Task: estimate the PBE result for orthorhombic EuIn2 [Imma, #74].
Answer: calculated bandgap 0.0 eV